Calculated properties

Si(111) with a single chlorine atom chemisorbed on each first-layer silicon atom, etch step (*Si)3SiCl + H2O(g) → (*Si)2SiCl(OH) + *SiH (H2O breaking the Si-Si back bond), 1.15 nm² supercell by r²SCAN+rVV10 (remark: this method missed its lab check on barriers) → E(TS) − E(adsorbed reactants) 2.22 eV, transition-state energy minus the sum of the isolated reactant energies 2.08 eV, Ea,rev 1.68 eV, Ea,overall (largest value of later-state energy minus earlier-state energy) 2.22 eV
ZnF2 (110), ligand transfer F* + AlCl3 → Cl* + AlFCl2, which hands Cl to a top Zn atom (originally bonded to 5 F), surface unit cell of 1.65 nm² by rev-vdW-DF2//r²SCAN+rVV10 (remark: r2SCAN+rVV10 missed its lab check on barriers; no saddle was found) → forward activation barrier starting from the adsorbed reactant 1.86 eV
hydroxylated α-cristobalite SiO2(101) with 4.9 single silanols per nm², reaction Co(CO)3(NO) → Co(CO)2(NO)* + CO (neutral ligand's displacement), surface cell area 1.63 nm² by HSE06-D3(BJ)//r²SCAN+rVV10 (remark: not checked against measurements; its electronic state is in doubt) → surface reaction barrier from the adsorbed reactant, E_act 1.19 eV, ΔE‡ measured from the infinitely separated reactants 0.68 eV, reverse barrier from the adsorbed products 0.28 eV, max(Ej − Ei) over all states i and later states j of the reaction path, including the desorbed state 1.19 eV
H-precovered AlN(0001), reaction InCH3(g) + H* → InH(CH3)* (insertion in a surface bond) at a surface Al atom, 75% H coverage of the top-layer atoms, lateral cell area 1.00 nm² by RPBE//r²SCAN+rVV10 (remark: not checked against measurements; a lower path may exist) → surface reaction barrier from the adsorbed reactant, E_act 1.64 eV, ΔE‡ measured from the infinitely separated reactants -0.21 eV
unpassivated Ag(111) surface, reaction Ti(NMe2)4 → Ti(NMe2)3* + NMe2* (dissociative adsorption), surface cell area 1.15 nm² by RPBE//r²SCAN+rVV10 (remark: r2SCAN+rVV10 missed its lab check on barriers) → surface reaction barrier from the adsorbed reactant, E_act 1.37 eV, ΔE‡ measured from the infinitely separated reactants 2.93 eV, Ea,rev 0.44 eV, overall kinetic barrier (largest cumulative energy climb between any state and a later one) 2.93 eV
clean GaAs (110) facet, reaction AsH2C(CH3)3(g) → AsHC(CH3)3* + H* (dissociative adsorption; AsHC(CH3)3 goes to the Ga atom and H to the As atom) at two bonded surface atoms (bare Ga and bare As), surface cell area 1.35 nm² by ωB97M-V//r²SCAN+rVV10 (remark: r2SCAN+rVV10 missed its lab check on barriers) → surface reaction barrier from the adsorbed reactant, E_act 1.56 eV, ΔE‡ measured from the infinitely separated reactants 0.51 eV, Ea,rev 1.37 eV
amorphous H12Si108 (a-Si:H, 10 at.% H), reaction Si-Si + CH3OH → Si-OCH3 + H-Si of one molecule with one Si-Si bond, average of 3 typical bonds by r²SCAN+rVV10 (remark: barely checked against measurements; a learned potential made the glass; probably about 0.2 eV too low, to judge by coupled cluster on molecules; many such bonds gave no path; at some sites the attacked bond doesn't fully break; at some sites a higher saddle may lie on the way) → ΔE‡ relative to the molecule's lowest minimum beside the bond 2.57 eV
amorphous Si3N4 with 4.3 NH2 and 4.3 NH per nm², etch step (*N)2SiF2 + HF(g) → (*N)SiF3 + *NH (HF breaking the Si-N back bond, with a neighbouring group of the surface as the proton's relay; once the site has reacted with 1 HF), at the Si that starts bonded to F at 1.59, F at 1.61, N at 1.73 and N at 1.75 Å, whose 1.73 Å bond breaks, 1.16 nm² cell by RPBE//r²SCAN+rVV10 (remark: r2SCAN+rVV10 missed its lab check on barriers; a proton is already shared or passed in the adsorbed state; its edge-sharing tetrahedra may be unusually reactive; one patch of a glass that a learned potential made; one site of one small amorphous model; the surface is metastable, as it has a lower form) → E(TS) − E(adsorbed reactants) 2.19 eV
bare (10-10) face of hexagonal wurtzite ZnO, ligand transfer O* + TaF5 → O-TaF4* + F*, which hands F to a top Zn atom (originally bonded to 3 O), surface unit cell of 1.34 nm² by ωB97M-V//r²SCAN+rVV10 (remark: not checked against measurements; a higher saddle may lie on the way; the saddle may be that of another motion) → forward activation barrier starting from the adsorbed reactant 1.02 eV, relative energy of the transition state, with the separated reactants as zero -2.23 eV, reverse reaction barrier -0.01 eV
hydroxylated bixbyite Y2O3(111) (3.1 bridging OH nm⁻²), reaction O-H* + SiH3(NiPr2) → O-SiH3* + HNiPr2 (first ligand exchange), surface cell area 1.94 nm² by r²SCAN+rVV10 (remark: this method missed its lab check on barriers; a higher saddle may lie on the way) → surface reaction barrier from the adsorbed reactant, E_act 0.93 eV, ΔE‡ measured from the infinitely separated reactants -0.42 eV, reverse barrier from the adsorbed products 0.57 eV
bare (0001) surface of hexagonal La2O3, etch step *La + *OH + HF(g) → *La-F + H2O(g) (HF turning OH into H2O; once the site has reacted with 1 HF), 1.20 nm² supercell by r²SCAN+rVV10 (remark: not checked against measurements; a barrierless path may exist; a higher saddle may lie on the way; no saddle was found) → reaction barrier relative to the initial structure of the pathway 0.82 eV
clean InP(110), reaction SbH3(g) → SbH2* + H* (dissociative adsorption; SbH2 goes to the In atom and H to the P atom) at two bonded surface atoms (bare In and bare P), 1.47 nm² cell by RPBE//r²SCAN+rVV10 (remark: r2SCAN+rVV10 missed its lab check on barriers) → E(TS) − E(adsorbed reactants) 0.91 eV, energy of the activated complex with the isolated reactants taken as zero 0.84 eV, Ea,rev 1.45 eV
β-Ga2O3(010) (clean surface), etch step *Ga + *OH + HCl(g) → *Ga-Cl + H2O(g) (HCl turning OH into H2O; once the site has reacted with 1 HCl), 1.37 nm² supercell by rev-vdW-DF2//r²SCAN+rVV10 (remark: not checked against measurements; a barrierless path may exist; the surface is metastable, as it has a lower form) → E(TS) − E(adsorbed reactants) 0.16 eV, transition-state energy minus the sum of the isolated reactant energies -0.11 eV, reverse barrier from the adsorbed products 1.10 eV
a-Si2N2O, reaction Si-O + H2S → Si-SH + H-O of one molecule with one Si-O bond, one bond chosen as representative, 1.61 Å long, coordination 1 O + 3 N at the attacked Si and 2 Si at the leaving O, angle at that O 163° by rev-vdW-DF2 on r²SCAN+rVV10 geometries (remark: barely checked against measurements; a learned potential made the glass; other bonds change too; probably about 0.2 eV too low, to judge by coupled cluster on molecules; the highest of 2 saddles; includes the molecule's move from another atom, where it may react more easily; a higher saddle may lie on the way) → ΔE‡ relative to the molecule's lowest minimum beside the bond 2.56 eV
hydroxylated α-Al2O3(0001) surface bearing 15.3 bridging OH per nm², reaction O-H* + Ti(OMe)4 → O-Ti(OMe)3* + MeOH (first ligand exchange), 1.37 nm² surface cell by rev-vdW-DF2//r²SCAN+rVV10 (remark: r2SCAN+rVV10 missed its lab check on barriers; a higher saddle may lie on the way) → E(TS) − E(adsorbed reactants) 0.61 eV, energy of the activated complex with the isolated reactants taken as zero -0.61 eV, reverse barrier from the adsorbed products 0.77 eV, overall barrier Eb (biggest climb from any state to a downstream state, up to and including desorption) 0.75 eV
clean 2×1 surface of pseudomorphic Si0.5Ge0.5(001) with the Si in-plane lattice parameter (in-plane strain −2.0%), reaction N (adatom) + Si (top layer) → N (top layer) + Si (adatom) (an adatom's exchange into the top layer), surface cell area 2.36 nm² by rev-vdW-DF2//r²SCAN+rVV10 (remark: not checked against measurements; a bare dimer is flat rather than buckled in some state; may be too high, as neighbouring dimers tilt alike at a saddle; one random arrangement of the alloy) → energy barrier measured from an intermediate 1.03 eV, backward barrier, largest climb from a minimum to a saddle 0.53 eV